DFT results

Q: What does PBE+U give for Li3VO3 (Fmm2)?
A: The largest on-site spin moment is 1.700 μ_B.

Task: estimate the PBE+D3(BJ) result for Zr3STe5 (P3m1).
Answer: DOS within ~0.2 eV of EF 0.307 states/eV per atom

Q: What does DFT-PBEsol give for AgIn2Sn2 (I4/mmm) (under uniaxial strain of +1% in the [110] direction)?
A: The unit-cell parameter a is 3.254 Å, the lattice parameter c is 22.70 Å, the volumetric mass density is 7.944 g cm⁻³, the avg. NN distance rNN is 3.113 Å, the distance from indium to the closest atom in its first coordination shell is 3.254 Å and the maximum first-shell In–neighbour separation r_max is 3.396 Å.

Q: What does CHGNet 0.3.0 (machine-learned potential) give for NiRu (P4/mmm)?
A: The lowest Γ-point phonon frequency excluding acoustic modes (imaginary reported as negative) is 135.0 cm^-1.